First-principles data

transition-state theory on rev-vdW-DF2//r2SCAN+rVV10 predicts that HfCl4 adsorbed on a full inhibitor layer of 1,2,4-triazole (bound by triazole → C2H3N3*; 3.8 per nm²), less one molecule per cell, on bare Ru(0001) surface (1.57 nm² cell) (remark: not checked against measurements; with estimated vibrations) has an activation energy of non-dissociative desorption at 250 °C (Arrhenius) of 2.21 eV, a log10 of the first-order rate constant for molecular desorption in s⁻¹ at 150 °C of -8.8, a log10 of the first-order rate constant for molecular desorption in s⁻¹ at 250 °C of -3.7 and a log10 of the first-order rate constant for molecular desorption in s⁻¹ at 350 °C of -0.3. transition-state theory on HSE06-D3(BJ)//r2SCAN+rVV10 predicts that bis(cyclopentadienyl)dihydridomolybdenum adsorbed on a full inhibitor layer of bis(dimethylamino)dimethylsilane (bound by SiMe2(NMe2)2 + H* → SiC4H12N* + C2H7N; 1.8 per nm²) on amorphous Al$_2$O$_3$ with 7.2 OH per 100 Å² of surface (1.11 nm² cell) (remark: not checked against measurements; one patch of a glass that a learned potential made; the slab has a lower form; with estimated vibrations) has an activation energy of non-dissociative desorption at 250 °C (Arrhenius) of 0.53 eV, a log10 of the first-order rate constant for molecular desorption in s⁻¹ at 150 °C of 10.7, a log10 of the first-order rate constant for molecular desorption in s⁻¹ at 250 °C of 12.0 and a log10 of the first-order rate constant for molecular desorption in s⁻¹ at 350 °C of 12.8.